1. Sc3Be3Al2B (space group P-62m): PBE crystallographic density Dx 2.82 g/cm³, cohesive energy 4.23 eV atom⁻¹, DOS(EF) 0.41 per eV per atom
2. Li2Fe2MoO5 (space group Cm): r²SCAN+U crystallographic density Dx 5.12 g/cm³, formation energy with respect to competing phases 58 meV per atom, DOS(EF) 0.23 per eV per atom